First-principles data

[DFT-HSE06] Zr3S2Se4, free-standing 2D crystal (remark: doubtful): electron affinity (EA) = 4.91 eV
[HSE06@PBE] MoTe2, free-standing 2D crystal (remark: doubtful: the step to a band edge, which was taken from another method's bands, may not hold here): electron affinity (EA) = 3.29 eV
[DFT-PBEsol] GaS, free-standing 2D crystal, same cell size and shape as GaSe: electron affinity (EA) = 4.49 eV
[HSE06@PBE] LiBr, free-standing 2D crystal, under an in-plane biaxial strain of +1.6%: electron affinity (EA) = 1.72 eV
[DFT-r2SCAN] ordered Mo0.5W0.5Te2, free-standing 2D crystal, under an in-plane biaxial strain of +1.5%: electron affinity (EA) = 3.80 eV
[DFT-PBEsol] GaTe, free-standing 2D crystal: electron affinity (EA) = 3.82 eV
[DFT (LDA)] ordered In0.75Ga0.25Te0.5Se0.5, free-standing 2D crystal, in-plane uniaxial ε = -1%, ⊥ shortest lattice translation (remark: doubtful): electron affinity (EA) = 4.53 eV
[DFT-PBE] WMoSe3Te, sheet, +1.5% uniaxial strain along a shortest lattice vector, other dimensions held (remark: doubtful): electron affinity (EA) = 4.04 eV
[rSCAN] HfSn3S8, free-standing 2D crystal: electron affinity (EA) = 5.85 eV
[DFT-HSE06] WMo2S6, free-standing 2D crystal, under an in-plane biaxial strain of +3.6%: electron affinity (EA) = 4.79 eV
[DFT (LDA)] As2Se3, sheet, +2.4% uniaxial strain along a shortest lattice vector, other dimensions held: electron affinity (EA) = 4.86 eV
[DFT-PBEsol] GeSe, sheet, +1% biaxial strain in its plane: electron affinity (EA) = 3.50 eV
[RPBE] ordered Hf0.6Zr0.4S2, free-standing 2D crystal, uniaxial ε = +1.5% along the shortest lattice translation: electron affinity (EA) = 5.09 eV
[DFT-PBE] In2Ga4Se3S3, free-standing 2D crystal, uniaxial ε = +3% along the shortest lattice translation (remark: doubtful): electron affinity (EA) = 4.17 eV
[HSEsol] ordered PtZr0.5Ti0.5S4, free-standing 2D crystal: electron affinity (EA) = 5.16 eV
[DFT-r2SCAN] ordered GaSe0.5S0.5, free-standing 2D crystal (remark: doubtful): electron affinity (EA) = 3.52 eV
[PBE+SOC] AsSbSTe2, sheet, +2% biaxial strain in its plane: electron affinity (EA) = 4.62 eV
[DFT-PBEsol] GeSb2Te4, sheet (remark: doubtful): electron affinity (EA) = 4.17 eV
[DFT-PBEsol] SnGeBi4Te8, sheet: electron affinity (EA) = 4.35 eV
[DFT (LDA)] ordered W0.5Mo0.5S2, free-standing 2D crystal, under an in-plane biaxial strain of +1%: electron affinity (EA) = 4.53 eV
[DFT-PBE] ordered GeS0.5Se0.5, free-standing 2D crystal, under an in-plane biaxial strain of +1.5%: electron affinity (EA) = 3.41 eV
[HSE03] ZrSnS2Se2, free-standing 2D crystal (remark: doubtful): electron affinity (EA) = 6.19 eV
[DFT-r2SCAN] CoCl2, free-standing 2D crystal, uniaxial ε = +1% along the shortest lattice translation: electron affinity (EA) = 5.42 eV
[DFT-PBE] ZrSe2, free-standing 2D crystal, uniaxial ε = +1.2% along the shortest lattice translation: electron affinity (EA) = 5.12 eV